Computed values

Compound, Space group, Case, Method, Remark, Result
orthorhombic Cu2BeGeS4, Pmn2_1, -, HSE, -, total magnetic moment per atom 0.00 μB/atom
monoclinic Ta2Au6Al, C2/m, -, r²SCAN, -, E_compound − E_competing phases 28 meV per atom; total density of states (TDOS) at EF 0.18 per eV per atom
triclinic ordered K0.5Na0.5Ag2VO4, P-1, -, HSE, -, calculated band-gap energy 2.69 eV
GeSi19C20, Pm, (010) surface, r2SCAN+rVV10, -, depth of the conduction band minimum below the vacuum level in semilocal DFT 3.32 eV
tetragonal V4Os, P4_2/m, -, r²SCAN, -, volume 13.4 Å³/atom
Bi3AsO6, P21, -, r²SCAN, -, total magnetic moment per atom 0.00 μB/atom
trigonal YAl3C3, P-31m, helium in an interstitial position (He_i), r²SCAN, in a cell of 14 atoms, interstitial helium binding energy -0.56 eV; effective volume of one added helium atom 1.8 Å³
orthorhombic Hf8Cu5Pb2, Cmmm, -, SCAN, -, heat of formation -0.14 eV/atom